DFT results

At the transition-state theory on optB88-vdW//r²SCAN+rVV10 level, the reaction C6H6N* + H* → aniline at a full inhibitor layer of aniline (bound by aniline + OH* → C6H6N* + H2O; 2.7 per nm²) on amorphous TiO2 with 4.1 OH per nm² (1.46 nm² cell) (remark: r2SCAN+rVV10 missed its lab check on layers' densities and losses; one patch of a glass that a learned potential made; the loss may only thin the layer) shows a log₁₀ of the net reaction rate per surface site (s⁻¹) at 150 °C, side reactions ignored of 2.2, a log₁₀ of the net reaction rate per surface site (s⁻¹) at 250 °C, side reactions ignored of 5.2, a log₁₀ of the net reaction rate per surface site (s⁻¹) at 350 °C, side reactions ignored of 7.3 and a log₁₀ of the net reaction rate per surface site (s⁻¹) at 450 °C, side reactions ignored of 8.7.
At the ωB97M-V//ωB97X-D3(BJ) level, the gas-phase ion-pair formation e⁻ + GeHMe2 → GeMe2⁺ + H⁻ + e⁻ (remark: not checked against measurements) shows a thermochemical onset at 0 K of 9.30 eV.
According to ωB97X-D3(BJ), the product complex of the gas-phase ligand exchange SiH3N(CH3)2 + Al(CH3)3 → SiH2(CH3)(N(CH3)2) + AlH(CH3)2 (multiplicity: singlet) has a r(Si–H) of the scissile bond of 2.92 angstrom, a Si-H MBO (bond broken on reaction) of 0.03, a r(Al–C) of the scissile bond of 3.54 angstrom, an Al-C MBO (bond broken on reaction) of 0.00, a separation of the silicon and carbon atoms between which the reaction forms a bond of 1.85 angstrom and a bond order (Mayer) of the Si–C bond formed on going from reactants to products of 1.15.
At the PBEsol + Boltzmann transport with a constant relaxation time level, the yttrium zinc germanide YZnGe (No. 194) (r2SCAN-relaxed structure) (remark: the same calculation in r2SCAN missed its lab check on Hall coefficients for a constant mean free path; the mean Hall coefficient's sign depends on the scattering that is assumed) shows a 295 K ordinary Hall coeff. (low field, B along a, − for electrons, + for holes) of 1.96 ×10⁻¹⁰ m³/C, a weak-field ordinary Hall constant at 295 K for a c-axis field (positive if hole-like) of 5.36 ×10⁻¹⁰ m³/C and a low-field ordinary Hall constant at 295 K, averaged over field directions (positive if hole-like) of 3.09 ×10⁻¹⁰ m³/C.